r²SCAN+rVV10 predicts that the (10-11) surface of Y2Se3 in R-3c (11.7 Å film) has a valence band maximum below the vacuum level of 5.75 eV. HISS predicts that Al$_{11}$N$_{12}$Na in P1 (close pair) has a theoretical widest gap in the density of states around E$_F$ of 2.509 eV, a theoretical energy gap between occupied and unoccupied states of 0.806 eV, a net spin magnetization integrated over the cell of 4 μ_B and a largest on-site spin moment of 0.656 μ_B. rMS-RPBEl predicts that Ti6V2FePt3N3 in C2/m (remark: doubtful: the average over energy may be far from the value at the Fermi level itself, and can even change the other way) has a near-Fermi-level density of states (DOS, window half-width ≈ 0.4 eV) of 0.625 states/eV per atom. AM05 predicts that Bi$_2$CaO$_6$Ru in R3 has a near-Fermi-level density of states (DOS, window half-width ≈ 0.4 eV) of 0.384 states/eV per atom, a degree of spin polarisation around E$_F$ of -64.10 % and a largest on-site spin moment of 1.364 μ_B.